Formula, Symmetry, Functional, Bulk elastic modulus [GPa]
HfZr2N3, P-3m1, PET-OMAD-S (machine-learned potential), 251